Calculated properties

Formula  Symmetry  Method  Result  lab value
Ta8C5  P63mc  DFT (r2SCAN)  density 14.74 g/cm³; ΔE vs. competing phases 77 meV per atom; atomization energy per atom 8.45 eV per atom; total DOS at the Fermi energy 0.26 per eV per atom  -
MgPd5Au6  P-3m1  DFT (r2SCAN)  density 14.78 g/cm³; ΔE vs. competing phases 21 meV per atom; atomization energy per atom 3.78 eV per atom; total DOS at the Fermi energy 0.32 per eV per atom  -
GeS  Ama2  r²SCAN+rVV10  density 4.02 g/cm³; ΔE vs. competing phases 43 meV per atom; atomization energy per atom 3.83 eV per atom  GeS (Pnma): cohesive energy = 715 kJ/mol (heats of formation); GeS (amorphous): density = 3.31 g/cm³
CsB2C4N  Amm2  r²SCAN+rVV10  density 3.09 g/cm³; ΔE vs. competing phases 44 meV per atom; atomization energy per atom 6.58 eV per atom; total DOS at the Fermi energy 0.02 per eV per atom  -
Rb4Nb9O16  Fmm2  DFT (r2SCAN)  density 5.83 g/cm³; ΔE vs. competing phases 31 meV per atom; atomization energy per atom 6.14 eV per atom; total DOS at the Fermi energy 0.18 per eV per atom  -
Hf10Ta2Be4HgSi8Te4  C2/m  DFT (r2SCAN)  density 9.08 g/cm³; ΔE vs. competing phases 52 meV per atom; atomization energy per atom 5.61 eV per atom; total DOS at the Fermi energy 0.26 per eV per atom  -
FeSiAsP  Pnma  DFT (r2SCAN)  density 5.32 g/cm³; ΔE vs. competing phases 137 meV per atom; atomization energy per atom 4.05 eV per atom  -
Ta2AlSi2  P4/mbm  DFT (r2SCAN)  density 9.89 g/cm³; atomization energy per atom 6.14 eV per atom; total DOS at the Fermi energy 0.42 per eV per atom  -